DFT results

Compound  Space group  Functional  Remark  Formation energy referenced to the Cmmm phases of Ba2SrTi3O9 and Ba2SrHf3O9 [meV per atom]
Ba2 Hf1 O9 Sr1 Ti2  #65  PBE  doubtful: the cell and its end members may not have kept one structure  10.64
Ba2SrHf2TiO9  Cmmm  MACE-MPA-0 (machine-learned potential)  doubtful: the cell and its end members may not have kept one structure  5.042